Relaxed structures from a DFT study of Si on C's site at the C core of the basal 30° Shockley partial in SiC (P63mc)

They can include metastable forms and reference structures, such as a clean host or a free molecule. Learned potentials proposed many of the starting structures, and made any amorphous part.

The defect in the dipole's cell (C447Si449), relaxed in r2SCAN:
896
Lattice="19.1785 -20.1684 -0.681 18.2296 20.1684 0.7312 0 0 12.3107" pbc="T T T"
Si 20.824 -2.2 0.133
C 15.462 -0.331 0.129
Si 17.192 0.312 0.057
C 17.268 -17.958 0.191
Si 20.829 -17.332 0.195
C 20.883 -15.441 0.248
C 20.9 -5.354 0.242
Si 19.109 -4.731 0.23
C 19.058 -2.835 0.159
C 24.436 -2.8 0.184
Si 15.5 -2.228 0.197
Si 26.212 -2.137 0.196
C 15.551 -15.437 0.286
Si 19.11 -14.81 0.26
C 19.139 -12.915 0.291
C 24.498 -12.923 0.313
Si 15.584 -12.293 0.326
Si 20.923 -12.29 0.291
C 15.594 -10.41 0.327
C 20.932 -10.398 0.303
Si 17.371 -9.779 0.303
Si 22.713 -9.761 0.323
C 17.367 -7.888 0.285
C 22.707 -7.86 0.317
Si 15.589 -7.277 0.301
Si 20.92 -7.245 0.284
C 15.574 -5.396 0.275
Si 13.794 -4.803 0.337
Si 24.475 -4.695 0.278
C 13.762 -2.925 0.317
Si 10.24 -2.326 0.348
Si 11.742 0.366 0.261
C 13.805 -12.908 0.365
C 10.256 -10.398 0.43
C 26.286 -10.398 0.384
Si 12.036 -9.785 0.378
Si 28.069 -9.763 0.45
C 12.032 -7.905 0.36
Si 10.248 -7.306 0.427
Si 26.285 -7.209 0.392
C 10.239 -5.442 0.438
C 26.282 -5.298 0.358
C 28.067 -7.852 0.476
Si 8.473 -4.792 0.501
Si 29.896 -4.697 0.543
C 8.477 -2.911 0.541
C 31.674 -5.348 0.596
C 29.941 -2.801 0.603
Si 8.626 0.248 0.596
C 3.216 -2.845 0.666
Si 4.993 -2.221 0.652
Si 31.754 -2.191 0.689
C 5.063 -0.326 0.751
C 31.881 -0.297 0.836
Si 3.317 0.314 0.778
Si 35.419 0.321 0.837
Si 30.144 0.343 0.91
C 3.418 2.204 0.873
Si 7.036 2.794 0.938
C 8.827 2.119 0.988
C 30.203 2.241 1.025
Si 33.738 2.843 0.961
C 7.082 4.692 0.994
Si 5.296 5.342 0.964
Si 7.107 7.867 1.04
Si 28.481 2.969 1.142
Si 10.694 5.31 1.12
Si 32.017 5.371 1.07
C 10.688 7.222 1.123
C 28.491 4.825 1.164
Si 26.71 5.418 1.241
C 26.708 7.294 1.233
Si 12.472 7.86 1.205
Si 28.487 7.899 1.174
C 12.464 9.76 1.215
Si 24.926 10.396 1.23
C 24.928 12.277 1.226
Si 12.473 12.926 1.248
C 25.002 2.252 1.315
C 12.501 4.713 1.264
C 23.184 4.752 1.322
Si 16.081 5.363 1.331
Si 21.406 5.373 1.343
C 16.055 7.256 1.286
C 21.384 7.265 1.31
Si 17.83 7.881 1.305
Si 23.154 7.896 1.285
C 17.819 9.77 1.293
C 23.149 9.775 1.267
Si 14.249 10.395 1.261
Si 19.598 10.401 1.293
C 14.253 12.295 1.282
C 19.604 12.294 1.3
Si 17.828 12.917 1.308
Si 23.158 12.907 1.272
C 17.853 14.806 1.339
C 23.172 14.79 1.303
Si 16.081 15.44 1.339
Si 21.408 15.431 1.338
Si 25.08 0.352 1.437
C 14.336 2.201 1.415
C 19.715 2.217 1.429
Si 12.52 2.827 1.365
Si 17.927 2.842 1.429
Si 23.228 2.865 1.372
C 17.869 4.731 1.359
C 16.132 17.335 1.4
Si 17.921 17.964 1.417
C 23.35 -0.297 1.527
Si 19.829 0.321 1.543
C 18 19.859 1.495
C 18.093 -0.324 1.591
Si 14.451 0.307 1.6
C 19.927 -17.959 1.72
Si 18.164 -17.329 1.739
C 16.403 -2.851 1.735
C 21.735 -2.823 1.695
Si 18.161 -2.213 1.69
Si 23.506 -2.182 1.689
C 18.213 -15.441 1.793
Si 16.445 -14.808 1.824
Si 21.788 -14.814 1.797
C 21.816 -12.915 1.828
Si 18.251 -12.293 1.835
Si 23.603 -12.291 1.85
C 18.261 -10.405 1.841
Si 20.039 -9.769 1.838
C 14.695 -7.89 1.849
C 20.033 -7.873 1.825
Si 18.25 -7.257 1.817
C 18.231 -5.369 1.782
C 23.584 -5.334 1.819
Si 16.447 -4.746 1.796
Si 21.785 -4.718 1.775
C 27.21 -2.721 1.815
Si 12.824 -2.244 1.822
C 12.656 -0.352 1.774
C 16.47 -12.916 1.855
Si 12.924 -12.281 1.915
C 12.928 -10.405 1.909
C 23.609 -10.394 1.868
Si 14.703 -9.779 1.869
Si 25.392 -9.756 1.913
C 25.388 -7.845 1.92
Si 12.911 -7.284 1.891
Si 23.598 -7.229 1.861
C 12.89 -5.403 1.881
Si 11.112 -4.773 1.949
Si 27.193 -4.653 1.903
Si 9.362 -9.784 1.979
C 9.358 -7.911 1.97
Si 7.587 -7.281 2.026
Si 28.966 -7.221 2.033
C 11.064 -2.845 1.957
C 7.594 -5.405 2.05
C 28.977 -5.316 2.05
Si 5.835 -4.751 2.108
Si 7.658 -2.261 2.122
Si 29.054 -2.159 2.143
Si 32.582 -4.72 2.159
C 5.87 -2.857 2.166
C 32.633 -2.824 2.227
Si 2.345 -2.208 2.217
C 7.81 -0.367 2.203
Si 34.431 -2.201 2.266
C 2.414 -0.313 2.295
Si 0.663 0.319 2.316
Si 6.013 0.289 2.281
Si 27.639 0.549 2.347
C 34.52 -0.306 2.365
Si 32.762 0.328 2.402
C 6.115 2.178 2.445
Si 4.336 2.822 2.429
C 29.277 -0.294 2.454
C 32.845 2.218 2.495
C 4.389 4.715 2.486
Si 9.774 2.732 2.616
Si 31.092 2.859 2.566
C 9.788 4.652 2.622
C 31.125 4.747 2.615
Si 7.996 5.314 2.557
C 8.005 7.227 2.583
C 27.622 2.367 2.705
Si 29.37 5.415 2.695
C 29.376 7.291 2.705
Si 9.79 7.856 2.651
C 9.786 9.761 2.679
Si 11.568 10.398 2.745
Si 25.855 2.917 2.825
C 25.828 4.789 2.798
Si 13.399 5.347 2.801
Si 24.056 5.396 2.845
C 13.378 7.244 2.761
C 24.043 7.28 2.821
Si 15.156 7.876 2.812
Si 20.495 7.886 2.846
Si 25.817 7.899 2.778
C 15.145 9.767 2.807
C 20.486 9.772 2.83
C 25.813 9.772 2.761
Si 16.927 10.399 2.829
Si 22.262 10.402 2.811
C 11.569 12.305 2.772
C 16.932 12.295 2.843
C 22.267 12.29 2.813
Si 15.153 12.918 2.83
Si 20.495 12.916 2.84
C 11.603 2.142 2.898
C 22.362 2.23 2.931
Si 15.241 2.828 2.947
C 15.193 4.72 2.867
C 20.53 4.738 2.894
Si 18.749 5.364 2.89
C 18.723 7.258 2.85
C 15.179 14.81 2.862
C 20.516 14.802 2.871
Si 18.748 15.437 2.888
C 18.793 17.33 2.946
C 26.06 -0.248 2.99
Si 22.458 0.335 3.049
C 17.041 2.207 2.973
Si 20.583 2.849 2.953
C 15.41 -0.334 3.13
C 20.716 -0.312 3.097
Si 17.159 0.31 3.089
C 19.059 -2.837 3.241
Si 20.823 -2.2 3.214
C 17.268 -17.958 3.268
Si 20.831 -17.333 3.27
C 20.884 -15.442 3.326
Si 19.111 -14.81 3.337
C 15.565 -5.382 3.348
C 20.9 -5.355 3.321
Si 19.109 -4.732 3.309
C 13.745 -2.875 3.341
C 24.453 -2.787 3.26
Si 15.495 -2.224 3.259
Si 26.24 -2.118 3.28
Si 11.797 0.256 3.336
C 15.552 -15.437 3.363
C 13.806 -12.909 3.443
C 19.139 -12.915 3.369
C 24.497 -12.921 3.39
Si 15.585 -12.293 3.402
Si 20.923 -12.29 3.368
C 15.593 -10.409 3.401
C 20.932 -10.399 3.38
Si 17.369 -9.776 3.38
Si 22.713 -9.762 3.401
C 12.03 -7.904 3.439
C 17.363 -7.883 3.361
C 22.706 -7.862 3.395
Si 15.584 -7.267 3.378
Si 20.92 -7.245 3.362
C 26.285 -5.298 3.434
Si 13.784 -4.767 3.39
Si 24.482 -4.689 3.355
C 10.255 -10.397 3.509
C 26.287 -10.4 3.461
Si 12.035 -9.784 3.455
Si 28.069 -9.763 3.527
Si 10.25 -7.294 3.491
Si 26.286 -7.209 3.468
C 10.246 -5.422 3.499
C 28.067 -7.852 3.553
Si 8.475 -4.793 3.588
Si 29.895 -4.698 3.625
C 8.473 -2.917 3.65
Si 10.229 -2.318 3.604
C 31.673 -5.348 3.675
C 3.217 -2.844 3.738
C 29.937 -2.803 3.693
Si 4.995 -2.221 3.722
Si 31.749 -2.187 3.774
C 5.075 -0.326 3.795
Si 3.322 0.313 3.835
Si 8.588 0.264 3.844
C 31.861 -0.294 3.933
Si 35.421 0.321 3.915
C 3.421 2.203 3.947
Si 30.104 0.351 4.005
Si 7.029 2.806 4.021
Si 33.738 2.844 4.038
Si 5.295 5.346 4.041
C 8.806 2.142 4.082
C 30.206 2.239 4.109
C 7.078 4.699 4.073
Si 32.018 5.371 4.147
Si 7.108 7.864 4.117
C 10.214 -0.505 4.169
Si 28.476 2.926 4.229
C 28.486 4.8 4.245
Si 10.698 5.304 4.193
C 10.69 7.219 4.198
C 12.504 4.699 4.326
Si 26.713 5.412 4.319
C 26.709 7.291 4.311
Si 12.473 7.862 4.282
Si 28.487 7.9 4.252
C 12.464 9.761 4.293
C 23.149 9.776 4.344
Si 14.249 10.396 4.339
Si 24.926 10.397 4.307
C 24.927 12.279 4.303
Si 12.472 12.926 4.325
Si 23.157 12.908 4.347
C 25.003 2.261 4.389
Si 12.538 2.806 4.42
Si 23.23 2.866 4.446
C 17.867 4.728 4.436
C 23.184 4.754 4.399
Si 16.079 5.353 4.405
Si 21.408 5.375 4.419
C 16.053 7.251 4.361
C 21.385 7.266 4.387
Si 17.829 7.88 4.382
Si 23.154 7.896 4.362
C 17.818 9.768 4.37
Si 19.597 10.401 4.371
C 14.253 12.296 4.359
C 19.603 12.294 4.378
Si 17.828 12.917 4.387
C 17.853 14.806 4.418
C 23.172 14.792 4.376
Si 16.081 15.439 4.416
Si 21.408 15.432 4.413
Si 25.121 0.369 4.497
C 14.358 2.194 4.491
C 19.708 2.216 4.506
Si 17.919 2.837 4.503
C 16.132 17.334 4.477
Si 17.921 17.964 4.495
C 23.375 -0.289 4.586
Si 19.807 0.32 4.613
C 18 19.859 4.574
C 18.051 -0.321 4.653
Si 14.544 0.297 4.661
C 19.93 -17.96 4.797
Si 18.164 -17.331 4.816
C 16.388 -2.844 4.812
C 21.742 -2.822 4.769
Si 18.149 -2.211 4.764
Si 23.513 -2.174 4.761
C 12.857 -0.371 4.756
C 18.213 -15.441 4.871
Si 16.445 -14.808 4.902
Si 21.785 -14.81 4.874
C 16.47 -12.915 4.933
C 21.815 -12.913 4.906
Si 18.25 -12.292 4.912
Si 23.603 -12.291 4.928
C 18.259 -10.404 4.918
C 23.609 -10.394 4.946
Si 14.707 -9.783 4.946
Si 20.038 -9.769 4.916
C 14.705 -7.899 4.926
C 20.03 -7.873 4.902
Si 18.247 -7.255 4.895
Si 23.599 -7.229 4.936
C 12.927 -5.426 4.948
C 18.225 -5.367 4.859
C 23.586 -5.335 4.893
Si 16.439 -4.741 4.872
Si 21.789 -4.717 4.851
C 27.201 -2.731 4.896
Si 12.877 -2.264 4.888
Si 12.924 -12.281 4.992
C 12.929 -10.404 4.986
Si 25.393 -9.756 4.99
C 9.362 -7.896 5.044
C 25.389 -7.845 4.996
Si 12.929 -7.294 4.964
Si 11.153 -4.841 5.023
Si 27.19 -4.657 4.981
C 11.168 -3.009 5.027
Si 9.364 -9.777 5.055
Si 7.586 -7.28 5.104
Si 28.965 -7.222 5.111
C 7.588 -5.407 5.128
C 28.974 -5.319 5.129
Si 5.827 -4.756 5.185
Si 32.584 -4.722 5.236
C 5.841 -2.869 5.245
Si 7.6 -2.25 5.203
Si 29.024 -2.148 5.222
C 32.637 -2.827 5.303
Si 2.352 -2.208 5.294
Si 34.433 -2.201 5.343
C 7.61 -0.355 5.299
C 2.433 -0.313 5.37
C 34.527 -0.307 5.44
Si 0.671 0.318 5.393
Si 5.923 0.305 5.369
C 29.164 -0.263 5.515
Si 32.774 0.33 5.471
C 6.093 2.192 5.522
Si 4.327 2.834 5.508
C 32.848 2.219 5.573
Si 31.097 2.861 5.64
C 4.383 4.723 5.564
Si 7.998 5.316 5.634
Si 9.794 2.746 5.68
C 9.793 4.66 5.698
C 31.127 4.748 5.692
C 8.005 7.228 5.661
Si 9.79 7.856 5.728
C 27.593 2.371 5.778
Si 29.372 5.417 5.764
C 13.375 7.24 5.836
C 29.378 7.291 5.779
C 9.786 9.761 5.755
C 25.815 9.776 5.838
Si 11.569 10.398 5.823
C 11.569 12.304 5.85
C 10.24 -0.513 5.904
C 11.636 2.158 5.941
Si 25.84 2.927 5.9
C 15.19 4.72 5.946
C 25.823 4.796 5.878
Si 13.395 5.34 5.875
Si 24.053 5.4 5.923
C 18.723 7.258 5.927
C 24.042 7.283 5.899
Si 15.155 7.874 5.887
Si 20.495 7.886 5.924
Si 25.818 7.901 5.855
C 15.144 9.765 5.883
C 20.487 9.772 5.908
Si 16.926 10.398 5.906
Si 22.262 10.403 5.888
C 16.932 12.294 5.92
C 22.268 12.292 5.89
Si 15.153 12.918 5.908
Si 20.495 12.916 5.918
C 15.179 14.809 5.94
C 20.517 14.803 5.949
C 25.953 -0.285 6.047
C 22.366 2.23 6.005
Si 15.237 2.828 6.028
Si 20.585 2.849 6.027
C 20.532 4.737 5.969
Si 18.75 5.364 5.965
Si 18.749 15.437 5.966
C 18.796 17.332 6.023
Si 22.47 0.335 6.11
Si 27.594 0.553 6.142
C 17.038 2.208 6.056
C 15.404 -0.328 6.239
C 20.725 -0.312 6.159
Si 11.874 0.262 6.176
Si 17.157 0.311 6.182
C 17.268 -17.958 6.346
Si 20.83 -17.332 6.349
C 19.061 -2.838 6.311
C 24.437 -2.8 6.34
Si 20.826 -2.201 6.286
C 15.551 -15.437 6.441
C 20.884 -15.442 6.403
Si 19.11 -14.81 6.414
C 19.139 -12.915 6.446
Si 20.923 -12.29 6.446
C 17.363 -7.883 6.44
Si 20.92 -7.245 6.439
C 15.564 -5.382 6.428
C 20.901 -5.355 6.397
Si 19.11 -4.732 6.383
Si 24.476 -4.696 6.433
C 13.746 -2.868 6.435
Si 15.496 -2.221 6.351
Si 26.212 -2.137 6.352
C 13.806 -12.909 6.521
C 24.498 -12.922 6.468
Si 15.584 -12.293 6.48
Si 26.285 -12.3 6.512
C 15.593 -10.409 6.481
C 20.932 -10.398 6.457
C 26.286 -10.398 6.538
Si 12.035 -9.784 6.531
Si 17.369 -9.776 6.458
Si 22.713 -9.761 6.478
C 12.03 -7.905 6.511
C 22.707 -7.86 6.472
Si 15.583 -7.267 6.455
Si 26.285 -7.209 6.546
C 26.283 -5.298 6.513
Si 13.783 -4.764 6.469
Si 10.25 -2.318 6.5
C 10.256 -10.399 6.584
Si 28.069 -9.763 6.605
C 28.067 -7.852 6.632
Si 10.251 -7.292 6.575
C 10.248 -5.419 6.58
Si 8.477 -4.787 6.654
Si 29.896 -4.697 6.698
C 8.485 -2.906 6.694
C 31.674 -5.348 6.752
C 3.217 -2.844 6.821
C 29.941 -2.801 6.758
Si 4.995 -2.221 6.807
Si 31.754 -2.191 6.845
Si 8.662 0.253 6.751
C 5.067 -0.326 6.903
Si 3.319 0.314 6.932
C 31.881 -0.297 6.992
Si 35.419 0.321 6.992
C 3.42 2.204 7.027
Si 30.144 0.343 7.065
C 8.835 2.126 7.137
Si 7.039 2.794 7.089
Si 33.738 2.843 7.116
C 7.083 4.692 7.149
Si 5.297 5.342 7.117
C 30.203 2.241 7.181
Si 32.017 5.371 7.225
Si 28.481 2.969 7.298
C 28.491 4.824 7.319
Si 10.691 5.312 7.273
C 10.687 7.223 7.276
Si 28.487 7.898 7.329
C 12.495 4.705 7.404
Si 26.71 5.418 7.396
C 16.054 7.255 7.436
C 26.708 7.294 7.388
Si 12.472 7.86 7.36
Si 23.154 7.896 7.44
C 12.464 9.76 7.37
C 17.819 9.769 7.448
C 23.149 9.775 7.422
Si 14.249 10.395 7.417
Si 19.597 10.401 7.448
Si 24.925 10.396 7.384
C 14.253 12.295 7.437
C 24.926 12.278 7.38
Si 12.473 12.926 7.403
Si 23.157 12.908 7.426
C 25.002 2.251 7.47
Si 12.515 2.817 7.483
Si 23.228 2.864 7.526
C 17.869 4.731 7.511
C 23.184 4.752 7.477
Si 16.081 5.362 7.477
Si 21.406 5.373 7.498
C 21.384 7.265 7.465
Si 17.83 7.881 7.458
C 19.603 12.294 7.456
Si 17.828 12.917 7.464
C 17.852 14.806 7.495
C 23.172 14.791 7.457
Si 16.081 15.44 7.494
Si 21.408 15.431 7.493
Si 25.08 0.352 7.592
C 14.335 2.203 7.579
C 19.716 2.217 7.579
Si 17.928 2.842 7.576
C 16.131 17.335 7.555
Si 17.921 17.964 7.572
C 18.097 -0.325 7.709
C 23.35 -0.297 7.681
Si 14.459 0.308 7.748
Si 19.831 0.321 7.68
C 17.999 19.859 7.65
C 21.735 -2.823 7.849
Si 18.162 -2.213 7.836
Si 23.506 -2.182 7.844
C 12.661 -0.352 7.786
C 19.927 -17.959 7.874
Si 18.164 -17.329 7.894
C 18.213 -15.441 7.948
C 18.231 -5.369 7.935
Si 16.448 -4.747 7.946
Si 21.785 -4.718 7.93
C 16.405 -2.853 7.885
Si 16.445 -14.808 7.979
Si 21.788 -14.814 7.951
C 16.47 -12.916 8.01
C 21.816 -12.915 7.983
Si 18.251 -12.293 7.989
Si 23.603 -12.29 8.005
C 18.261 -10.406 7.995
C 23.608 -10.394 8.023
Si 14.703 -9.78 8.022
Si 20.039 -9.769 7.993
C 14.696 -7.891 8.003
C 20.033 -7.874 7.979
Si 12.911 -7.285 8.036
Si 18.251 -7.257 7.972
Si 23.598 -7.229 8.016
C 12.89 -5.405 8.016
C 23.584 -5.334 7.974
C 27.209 -2.721 7.971
Si 12.827 -2.241 7.965
Si 12.924 -12.281 8.07
C 12.928 -10.405 8.062
Si 9.362 -9.783 8.13
Si 25.392 -9.755 8.068
C 9.358 -7.91 8.116
C 25.388 -7.845 8.074
Si 11.114 -4.772 8.104
Si 27.193 -4.653 8.058
C 11.068 -2.841 8.115
Si 7.587 -7.281 8.178
Si 28.966 -7.221 8.189
C 7.594 -5.405 8.201
C 28.977 -5.316 8.206
Si 5.836 -4.751 8.261
Si 32.582 -4.721 8.315
C 5.872 -2.856 8.319
Si 7.66 -2.259 8.275
Si 29.054 -2.159 8.299
C 32.633 -2.824 8.383
Si 2.345 -2.208 8.371
Si 34.431 -2.201 8.421
C 7.815 -0.364 8.351
C 2.414 -0.313 8.447
Si 6.015 0.29 8.431
C 34.52 -0.306 8.52
Si 0.663 0.319 8.47
Si 27.639 0.549 8.503
C 29.277 -0.294 8.61
Si 32.762 0.328 8.557
C 6.117 2.179 8.598
Si 4.337 2.823 8.583
C 4.389 4.716 8.641
C 32.845 2.218 8.651
Si 31.092 2.859 8.722
Si 7.987 5.328 8.713
C 8 7.236 8.739
Si 9.744 2.772 8.758
C 9.771 4.677 8.777
C 31.125 4.747 8.77
Si 9.789 7.857 8.807
C 9.785 9.762 8.834
C 27.622 2.367 8.861
Si 29.37 5.415 8.85
C 13.374 7.238 8.915
C 29.376 7.291 8.86
Si 25.817 7.9 8.933
C 25.813 9.773 8.915
Si 11.569 10.398 8.9
C 11.569 12.304 8.927
C 11.555 2.221 8.998
Si 25.854 2.916 8.98
C 15.197 4.735 9.014
C 20.529 4.737 9.048
C 25.828 4.789 8.954
Si 13.393 5.335 8.953
Si 18.748 5.364 9.044
Si 24.055 5.396 9
C 18.722 7.258 9.005
C 24.043 7.28 8.977
Si 15.155 7.871 8.965
Si 20.494 7.886 9.001
C 15.144 9.764 8.961
C 20.486 9.771 8.985
Si 16.926 10.397 8.984
Si 22.262 10.402 8.966
C 16.932 12.294 8.998
C 22.267 12.29 8.968
Si 15.153 12.918 8.986
Si 20.495 12.916 8.995
C 15.178 14.81 9.017
C 20.516 14.802 9.026
Si 18.748 15.437 9.043
C 26.059 -0.247 9.146
C 17.051 2.21 9.123
C 22.362 2.23 9.085
Si 20.583 2.849 9.106
Si 15.255 2.853 9.092
C 18.793 17.33 9.101
C 15.483 -0.339 9.234
C 20.711 -0.311 9.246
Si 17.204 0.311 9.213
Si 22.455 0.335 9.201
Si 11.632 0.363 9.241
C 17.268 -17.958 9.423
Si 20.831 -17.332 9.425
C 19.057 -2.835 9.394
C 24.452 -2.787 9.416
Si 15.502 -2.233 9.411
Si 20.821 -2.199 9.368
Si 26.24 -2.118 9.435
C 15.552 -15.437 9.518
C 20.884 -15.442 9.481
Si 19.11 -14.81 9.492
C 19.139 -12.915 9.523
C 24.494 -12.918 9.546
Si 20.923 -12.29 9.524
C 20.932 -10.399 9.535
Si 17.372 -9.779 9.535
C 17.368 -7.889 9.516
Si 15.59 -7.278 9.532
Si 20.92 -7.245 9.517
C 15.577 -5.399 9.501
C 20.899 -5.355 9.476
Si 13.799 -4.806 9.519
Si 19.108 -4.731 9.463
Si 24.481 -4.689 9.51
C 13.766 -2.934 9.46
C 13.806 -12.908 9.598
Si 15.585 -12.293 9.557
Si 26.283 -12.298 9.591
C 15.594 -10.41 9.556
C 26.285 -10.396 9.616
Si 12.036 -9.785 9.609
Si 22.713 -9.762 9.556
C 12.032 -7.905 9.59
C 22.707 -7.862 9.55
Si 10.248 -7.306 9.639
Si 26.285 -7.209 9.623
C 10.239 -5.441 9.642
C 26.284 -5.298 9.589
C 10.255 -10.396 9.662
Si 28.069 -9.762 9.683
C 28.067 -7.851 9.709
Si 8.471 -4.797 9.741
C 31.673 -5.348 9.83
Si 29.895 -4.698 9.781
C 8.467 -2.923 9.801
C 29.937 -2.803 9.849
Si 10.225 -2.327 9.759
C 3.216 -2.844 9.893
Si 4.995 -2.221 9.875
Si 31.749 -2.187 9.929
C 5.071 -0.325 9.945
Si 3.32 0.313 9.988
Si 8.564 0.268 10
C 31.861 -0.294 10.088
Si 35.421 0.321 10.07
C 3.421 2.204 10.102
Si 30.104 0.351 10.16
C 8.801 2.151 10.236
Si 7.024 2.811 10.177
Si 33.738 2.844 10.193
C 7.072 4.705 10.229
Si 5.291 5.348 10.197
C 10.178 -0.513 10.287
C 30.206 2.239 10.265
Si 10.694 5.307 10.35
Si 32.018 5.371 10.302
Si 28.476 2.926 10.384
C 28.486 4.8 10.401
C 10.689 7.221 10.354
Si 12.472 7.861 10.437
Si 28.486 7.901 10.407
C 12.464 9.76 10.448
C 25.001 2.261 10.545
C 12.5 4.685 10.483
Si 26.712 5.412 10.475
C 16.053 7.253 10.516
C 21.384 7.265 10.542
C 26.709 7.291 10.466
Si 17.829 7.88 10.537
Si 23.154 7.896 10.517
C 17.819 9.769 10.525
C 23.149 9.775 10.499
Si 14.249 10.394 10.494
Si 19.597 10.401 10.526
Si 24.926 10.397 10.461
C 14.253 12.294 10.515
C 19.604 12.294 10.534
C 24.928 12.279 10.457
Si 12.472 12.926 10.481
Si 17.828 12.917 10.542
Si 23.158 12.908 10.502
C 23.173 14.791 10.53
C 14.398 2.249 10.643
Si 12.524 2.777 10.575
Si 23.228 2.866 10.602
C 17.866 4.729 10.591
C 23.183 4.753 10.555
Si 16.079 5.359 10.56
Si 21.406 5.374 10.575
C 17.853 14.806 10.573
Si 16.081 15.439 10.572
Si 21.409 15.432 10.568
C 16.132 17.334 10.632
Si 17.921 17.964 10.65
C 23.37 -0.289 10.742
Si 25.119 0.369 10.653
C 19.711 2.216 10.661
Si 17.923 2.838 10.658
C 18.001 19.859 10.729
C 18.059 -0.319 10.811
Si 19.812 0.32 10.77
Si 14.807 0.392 10.802
C 21.739 -2.82 10.925
Si 18.151 -2.21 10.92
Si 23.51 -2.174 10.916
Si 12.846 -0.361 10.889
C 19.93 -17.96 10.952
Si 18.165 -17.331 10.971
C 18.213 -15.441 11.026
Si 21.784 -14.809 11.03
C 18.226 -5.368 11.014
C 23.585 -5.334 11.048
Si 16.44 -4.748 11.027
Si 21.787 -4.717 11.007
C 16.388 -2.848 10.967
Si 16.445 -14.808 11.057
C 16.47 -12.916 11.088
C 21.814 -12.912 11.061
Si 12.924 -12.281 11.147
Si 18.251 -12.293 11.068
Si 23.602 -12.291 11.084
C 12.929 -10.405 11.141
C 18.261 -10.407 11.073
C 23.608 -10.394 11.102
Si 14.708 -9.787 11.101
Si 20.039 -9.77 11.071
Si 25.392 -9.755 11.146
C 14.708 -7.905 11.081
C 20.032 -7.874 11.058
Si 12.93 -7.303 11.119
Si 18.249 -7.258 11.05
Si 23.599 -7.229 11.092
C 12.927 -5.433 11.104
Si 27.19 -4.657 11.137
C 27.2 -2.731 11.052
Si 12.865 -2.524 11.054
Si 9.364 -9.779 11.21
C 9.363 -7.901 11.199
C 25.388 -7.844 11.152
Si 11.125 -4.893 11.182
C 11.113 -3.079 11.189
Si 7.587 -7.283 11.259
Si 28.965 -7.222 11.267
C 7.587 -5.41 11.284
C 28.974 -5.32 11.285
Si 5.826 -4.758 11.34
Si 32.584 -4.722 11.391
C 5.838 -2.871 11.399
Si 7.595 -2.253 11.355
Si 2.352 -2.208 11.449
Si 29.024 -2.148 11.378
C 32.638 -2.827 11.458
Si 34.434 -2.201 11.498
C 7.587 -0.356 11.451
C 2.433 -0.313 11.525
Si 0.671 0.318 11.548
Si 5.908 0.307 11.523
C 34.527 -0.306 11.595
Si 32.774 0.33 11.626
C 29.164 -0.263 11.67
C 6.089 2.193 11.679
C 32.848 2.219 11.728
Si 4.324 2.836 11.664
C 4.381 4.724 11.72
Si 9.772 2.773 11.849
Si 31.097 2.861 11.796
C 31.126 4.749 11.847
Si 7.991 5.325 11.789
C 8.002 7.234 11.816
C 27.593 2.371 11.934
C 9.781 4.677 11.855
Si 29.372 5.417 11.919
C 29.377 7.292 11.934
Si 9.79 7.856 11.884
C 9.786 9.761 11.911
C 25.822 4.796 12.033
Si 13.393 5.335 12.033
C 13.373 7.238 11.992
Si 15.154 7.872 12.044
Si 25.817 7.901 12.01
C 15.144 9.764 12.04
C 25.815 9.775 11.993
Si 11.569 10.398 11.978
Si 22.263 10.402 12.043
C 11.569 12.304 12.005
C 22.268 12.292 12.045
C 10.201 -0.511 12.102
C 11.592 2.227 12.147
Si 25.84 2.927 12.055
C 15.194 4.735 12.109
C 20.53 4.737 12.126
Si 18.748 5.364 12.122
Si 24.052 5.399 12.078
C 18.722 7.258 12.083
C 24.041 7.283 12.054
Si 20.495 7.886 12.079
C 20.487 9.772 12.063
Si 16.926 10.397 12.062
C 16.932 12.293 12.076
Si 15.153 12.918 12.063
Si 20.496 12.916 12.073
C 15.179 14.809 12.095
C 20.517 14.803 12.104
Si 18.75 15.437 12.121
C 25.952 -0.285 12.202
C 17.047 2.21 12.215
C 22.365 2.23 12.162
Si 20.584 2.848 12.185
Si 15.249 2.853 12.192
C 18.796 17.332 12.179
C 20.719 -0.311 12.323
Si 22.467 0.335 12.269
Si 27.593 0.553 12.297
